Simulation summary

Crystal, Case, Method, Remark, Bader charge on the reacting O atom in the transition state [e], Bader charge on the reacting Si atom in the transition state [e], Bader charge on the reacting Ta atom in the transition state [e], Bader charge on the reacting N atom in the transition state [e]
amorphous SiO2 surface with an OH density of 4.1 nm⁻², "reaction O-[C3H9Si]* + Ta(NMe2)5 → O-Ta(NMe2)4* + [C3H9Si]NMe2 (Ta(NMe2)5 = pentakis(dimethylamido)tantalum) at a full inhibitor layer of (dimethylamino)trimethylsilane (bound by SiMe3(NMe2) + H* → SiC3H9* + C2H7N; 2.8 per nm²), less one molecule per cell,, 1.45 nm² periodic slab model", r2SCAN+rVV10, one patch of a glass that a learned potential made; the slab has a lower form, -1.60, 2.98, 2.61, -1.40